First-principles data

According to RPBE at r2SCAN's lattice, a pair made of a substitutional B dopant and a substitutional Pt dopant in silicon-I (charge 0, Cs but nearly C3v symmetry, local vibrational mode: the highest of 2, mainly a stretch of Si-B) has a harmonic wavenumber (64-site cell, one k-point) of 644 cm-1.
According to GGA-PBEsol, the band of the symmetric C-H stretch of CH3 bonded to O (2 modes per cell) at the reacting site after the step O-H* + SiPh(OMe)3 → O-SiPh(OMe)2* + MeOH on α-cristobalite SiO2(101) surface with 4.9 single silanol groups per nm² (simulation cell of 1.6 nm²) (remark: such values missed their lab check in r2SCAN+rVV10; the product may have lower forms) has a harmonic wavenumber (intensity-weighted mean) of 2939 cm-1.